[DD-PBE0 on HSE06 geometries] monoclinic HfO2 in P21/c, Os on Hf's site, charge -3, spin 1/2, about C1 symmetry, nucleus: Os with 4 O at 1.97 to 2.09 Å and 1 Hf at 2.62 Å, part of the defect and with the most spin (remark: transition-metal guests' couplings missed their lab check; this charge is never the stable one; the orbital term is left out, and may be large; the isotropic part lacks core polarization): b(¹⁸⁹Os) (with A∥ = a + 2b) = -75.3 MHz
[DD-PBE0 on HSE06 geometries] tetragonal SrTiO3, substitutional osmium impurity at the titanium site (Os(Ti)), charge -1, spin 1/2, about C4h symmetry, nucleus: Os with 6 O at 1.99 to 2.02 Å, part of the defect and with the most spin (remark: transition-metal guests' couplings missed their lab check; some of the distortion may be the host's own; the orbital term is left out, and may be large; the isotropic part lacks core polarization): b(¹⁸⁹Os) (with A∥ = a + 2b) = -72.0 MHz